| compound | system | theory | remark | initial-state Zn 1s core-level binding energy shift relative to the Zn average in the defect-free film [eV] | initial-state zinc 1s core-electron binding energy minus that of the same atom without the defect [eV] |
|---|---|---|---|---|---|
| a-Ga-Zn-O (cation ratio Ga:Zn = 1:2) | Zn atom (bonded to 4 O; 2.08 Å from the defect) at an O vacancy with one H 3.8 Å away (charge -1; as H on metal; the missing O was bonded to 2 Ga and 1 Zn; the metals nearest to the vacant site are Zn at 1.7 Å, Ga at 1.8 Å, Zn at 2.1 Å, Zn at 2.4 Å and Zn at 2.8 Å) | DFT (r2SCAN) | not checked against measurements; a learned potential made the glass; metals trap two of the electrons, and in HSE06 such forms are almost never as stable as charge +1; without the cell's charged background, about 0.2 eV higher per unit of positive charge; with the core hole its sign may differ | -0.01 | 0.05 |